Simulation summary

With PBEsol ΔSCF on r²SCAN+rVV10 geometries, we obtain for a surface Cu atom (bonded to 9 Cu, and to Cl of the adsorbate; level with the adsorbate-free surface's top heavy atom; one of 7 alike) beside the adsorbed product of the step MoCl5 → MoCl4* + Cl* on bare Cu(111) surface (adsorbed at an areal density of 1.14/nm²) (remark: its lab check passed, but had no case like this; the product may have lower forms) a Cu 2p3/2 core-level binding energy (CLBE, Fermi-level reference, aligned to one measured peak) of 932.62 eV and a Cu 2p3/2 core-level shift with respect to the substrate line of -0.19 eV.